Simulation summary

formula & space group & case & method & remark & result \\
\hline
adsorbate-free Ru(0001) & - & band of the C-H stretch of CH3 bonded to N (the 3rd highest in wavenumber of 3 such; one mode per cell) at the reacting site after the step SiMe3* → SiMe2* + Me* (earlier: SiMe3(NMe2) dissociates at its bond to NMe2), in-plane cell area of 1.0 nm² & DFT (PBEsol) & not checked against measurements; the product may have lower forms & infrared intensity (per cell, field normal to the surface) 3.6 km/mol \\
OSG (SiCOH) with one methyl group per three Si atoms (modeled as Si30C10O55H30) & - & reaction Si-CH3 + H2S → Si-SH + CH4 of one molecule with one Si-CH3 bond, site selected as typical, Si–C distance 1.84 Å, first shell of 3 O and 1 C for the attacked Si, 3 H and 1 Si for the leaving C, Si–C–neighbor angles 107°, 113°, 114° & PBE0-D3(BJ) on r²SCAN+rVV10 geometries & not checked against measurements; the glass is a bond-switching model & energy of the molecule beside the bond before it reacts (relative to the free gas and the empty glass) -0.45 eV \\
the aqueous cleavage of the Ge-O bond of GeF3-OSi(OH)3 (a cluster model of a silicate of Ge) by OH⁻ & - & 3 further explicit waters, etchant at 1 mol/L, associative path & r²SCAN-D4/SMD//B3LYP-D4 & this method missed its lab check; the change with temperature is unreliable & log10 of the Eyring rate per bond in s⁻¹ (80 °C, 1 mol/L of etchant) 8.1 \\
clean (10-10) surface of GaN & - & C atom (in CH3; bonded to 3 H, and to Ga of the surface; one of 2 alike) of reacted AlMe3 (split into CH3Al (on Ga and N) and 2 × CH3 (on Ga)), θ = 1.01 nm⁻² & PBEsol ΔSCF on r²SCAN+rVV10 geometries & its lab check passed, but had no case like this; other products may be lower & core-level C 1s binding energy (from the vacuum level of the adsorbate-free surface, calibrated to one measured line) 288.52 eV \\
hexagonal lanthanum sesquioxide & #164 & complex formed by a strontium dopant on a lanthanum site and a silicon dopant on a lanthanum site, charge +1, spin 1/2, about C1 symmetry, nucleus: Sr with 6 O at 2.40 to 2.78 Å, part of the defect, 5.51 Å from the atom with the most spin & HSE06 hybrid DFT & a lower, rearranged state exists & quadrupole coupling eQVzz/h of ⁸⁷Sr 82.3 MHz; field-gradient asymmetry η 0.09; net spin on the atom (in its Voronoi cell) 0.000 electrons \\
zircon-type hafnium(IV) silicate & - & complex formed by a titanium dopant on a hafnium site and a phosphorus dopant on a silicon site, charge 0, spin 1/2, about C2v symmetry, nucleus: Ti with 8 O at 2.08 to 2.63 Å, part of the defect and with the most spin & DD-PBE0 on HSE06 geometries & transition-metal guests' couplings missed their lab check; the orbital term is left out, and may be large & axial ⁴⁷Ti hyperfine coupling b (A∥ = a + 2b) 19.1 MHz \\
indium gallium zinc oxide & #10 & complex formed by a missing gallium atom and antisite zinc on the gallium sublattice, ordered cation arrangement, net magnetization 4 μB (q = +2), 3 μB (q = +1) & HISS & the same atoms are lower as another defect & mass-weighted displacement ΔQ between the charge states (+2/+1) 4.57 amu^½ Å; largest displacement of an atom between the charge states (+2/+1) 0.30 Å \\
second intermediate in the aqueous cleavage of the Si-N bond of Si(NH2)2-NH in the ring Si(NH2)2NH(SiH2NH) (a cluster model of silicon nitride) by water (helped by H3PO4) & - & 3 further explicit waters, etchant at 1 mol/L, associative path; at this point: adduct & B3LYP-D4/C-PCM & - & Si-N distance (bond to the leaving group) 1.856 Å \\
α-Ga2O3 & R-3c & S on O's site, neutral, averaged over directions & PBEsol (partly with r²SCAN force constants) + T-matrix and Boltzmann transport & the same calculation in r2SCAN missed its lab check & lattice thermal conductivity at 300 K (1e17 defects/cm³) 15.2 W/(m K); lattice thermal conductivity at 300 K (1e18 defects/cm³) 15.2 W/(m K); lattice thermal conductivity at 300 K (1e19 defects/cm³) 15.1 W/(m K); lattice thermal conductivity at 300 K (1e20 defects/cm³) 13.7 W/(m K); lattice thermal conductivity at 300 K (1e21 defects/cm³) 9.07 W/(m K) \\
aqueous cleavage of the Ga-O bond of Ga(OH)2(H2O)-OIn(OH)2(H2O) (a cluster model of an oxide of In, Ga, Zn or Sn, such as IGZO or ITO) by oxalic acid & - & 3 additional explicit H₂O, etchant at 1 mol L⁻¹, path starting with binding of the new group at the metal center & r²SCAN-D4/SMD//B3LYP-D4 & this method missed its lab check; the metal has fewer neighbors than in many solids, so may react far more easily than its film; the metal may hold too few waters; ωB97M-V's barriers on metals are below measured ones; forms with a further bridge, which can be much lower, were left out & Gibbs energy barrier at 25 °C (largest rise from the reactants or any minimum reached first) 52.5 kJ/mol; log10 of the Eyring rate per bond in s⁻¹ (25 °C, 1 mol/L of etchant) 3.6 \\
cubic strontium titanium trioxide & - & lead dopant on a titanium site & HSE06 hybrid DFT & this charge state isn't settled & distance from the Pb atom to its nearest neighbour, O (charge +1) 2.08 Å; displacement of the Pb atom from the lattice site (charge +1) 0.02 Å; distance from the Pb atom to its nearest neighbour, O (charge 0) 2.08 Å; displacement of the Pb atom from the lattice site (charge 0) 0.00 Å; distance from the Pb atom to its nearest neighbour, O (charge -2) 2.27 Å; displacement of the Pb atom from the lattice site (charge -2) 0.23 Å \\
alpha-quartz silicon(IV) oxide & - & complex formed by a zirconium dopant on a silicon site and a sulfur dopant on an oxygen site, C1-symmetric defect with net charge +3 & PBEsol at r²SCAN's lattice & - & bond length S-O (at the defect) 1.609 Å \\
a free-standing (001) film of 6 cation layers cut from polar orthorhombic (Pca21) ZrO2 & - & polar axis c, 1×2 cell, with 2 × (OH⁻ added on the positive face and H⁺ added on the negative face), doped with 2 Lu for Zr and 1 O vacancy per 53 Å² cell, dopants in the middle layers & r²SCAN+rVV10 & not checked against measurements; the doped film is only metastable & mean effective coordination number of Lu 5.8; mean bond length of Lu 2.196 Å; mean Bader charge of Lu 2.12 e; shortest distance from Lu to Lu 3.38 Å; shortest distance from Lu to O vacancy 2.02 Å; mean change in the bond vectors far from the dopants 0.14 Å \\
ferroelectric orthorhombic hafnium(IV) oxide & - & complex formed by a titanium dopant on a hafnium site and a strontium dopant on a hafnium site, lowest-energy configuration for each charge state & DD-r²SCAN & the pair may not be bound; its two charges lie on unlike sites or axes; not checked against measurements & transition level above valence band (-2/-3) 4.49 eV; pressure coefficient of the transition level's height above the valence band (-2/-3) 25 meV/GPa; pressure coefficient of the transition level's depth below the conduction band (-2/-3) -14 meV/GPa \\
short-circuited TiN(111)/Hf0.5Zr0.5O2(001)/TiN(111) capacitor with a polar Pca2_1 film and Ti-terminated electrodes & - & 8 cation planes thick, ordered alloy, rock-salt TiN strained to fit the film, abrupt single-domain model, polarization counted from cubic fluorite, polarized from bottom to top, with one added H atom between cation planes 5 and 6 from the bottom, one per 79 Å², neutral cell, planes counted from the interface that the polarization points away from & r²SCAN+rVV10 & not checked against measurements; the film became distorted at an interface & mean cation Bader charge in cation plane 1 2.21 e; mean cation Bader charge in cation plane 2 2.67 e; mean cation Bader charge in cation plane 3 2.67 e; mean cation Bader charge in cation plane 4 2.67 e; mean cation Bader charge in cation plane 5 2.66 e; mean cation Bader charge in cation plane 6 2.64 e \\
gaseous ZnH(CF3) & - & name: hydrido(trifluoromethyl)zinc & binary-encounter-Bethe (BEB) theory on Hartree-Fock orbitals with an ωB97M-V threshold & this method missed its lab check & peak total electron-impact ionization cross section 7.28 Å² \\
a-InGaZnO (In:Ga:Zn = 1:1:4) & - & O atom (bonded to 4 Zn; 2.65 Å from the defect) at interstitial H (charge -1; as H on metal; nearest metals Zn at 1.9 Å, In at 1.9 Å, Zn at 2.2 Å, Zn at 2.5 Å and Zn at 3.2 Å) & LAK on r²SCAN geometries & such values missed their lab check; a learned potential made the glass; usually not the lowest form at this charge; includes a lasting rearrangement of the glass & quadrupole coupling C_Q of ¹⁷O 1.52 MHz \\
tantalum(IV) carbide & #225 & vacancy-mediated iridium diffusion, replacing tantalum, with a tantalum-site vacancy as its partner & RPBE on r²SCAN geometries & the same calculation in r2SCAN missed its lab check & activation energy of diffusion at a fixed vacancy concentration 4.07 eV \\
w-aluminium nitride & - & complex formed by a missing nitrogen atom and a beryllium dopant on an aluminum site, charge -1, spin 1/2, about Cs symmetry, nucleus: N with 4 Al at 1.88 to 1.91 Å, 1.91 Å from the atom with the most spin, mean of 2 alike & DD-PBE0 on HSE06 geometries & - & isotropic ¹⁴N hyperfine coupling a 15.2 MHz; axial ¹⁴N hyperfine coupling b (A∥ = a + 2b) 1.21 MHz; quadrupole coupling eQVzz/h of ¹⁴N 0.12 MHz; net spin on the atom (in its Voronoi cell) 0.028 electrons \\
reaction Ni(tmeda)(CH3)Cl* + H* → Ni(tmeda)Cl* + CH4* on Al-terminated NiAl(100) & - & tmeda: tetramethylethylenediamine & rev-vdW-DF2 & - & Ni-C distance in the transition state (breaking bond) 3.13 Å; C-H distance in the transition state (forming bond) 1.46 Å; magnitude of the transition state's imaginary frequency (rigid slab) 1299 cm-1; net Bader charge on the adsorbate in the transition state -2.50 e; zero-point correction to the forward barrier 0.00 eV \\
θ-Al2O3 & C2/m & Mg on Al's site next to interstitial H, charge +1, spin 1/2, on the Al site with 6 O at a mean 1.93 Å, about C1 symmetry, nucleus: Mg with 6 O at 1.94 to 2.17 Å, part of the defect, 2.11 Å from the atom with the most spin & PBEsol on HSE06 geometries & HSE06, which gave the structure, may spread the hole too far & quadrupole coupling eQVzz/h of ²⁵Mg -9.21 MHz; net spin on the atom (in its Voronoi cell) -0.002 electrons \\
Al(CH3)F(a) → Al(CH3)(a) + F(a) on RuAl(110)-Al/Ru & - & - & rev-vdW-DF2 & - & Al-F distance in the transition state (breaking bond) 2.81 Å; magnitude of the transition state's imaginary frequency (rigid slab) 62 cm-1; net Bader charge on the adsorbate in the transition state 0.23 e; zero-point correction to the forward barrier -0.03 eV \\
CH2CH2OH on F-precovered Rh(111) (9.9 F/nm²) & - & in-plane cell area 1.01 nm² & rev-vdW-DF2 & this method missed its lab check on clean surfaces & formation energy (against CH4(g), H2O(g) and H2(g)) 0.85 eV; change in adsorption energy from the clean surface (positive if weaker) -0.55 eV \\
hydrogen loss from adsorbed CH3CH(CH3)O (CH3CH(CH3)O* → CH3C(CH3)O* + H*) on the Si/Ti-terminated C54-TiSi2(131) slab with bulk axes a < b < c & - & - & rev-vdW-DF2 & not checked against measurements & reaction energy (each species adsorbed separately) 0.44 eV \\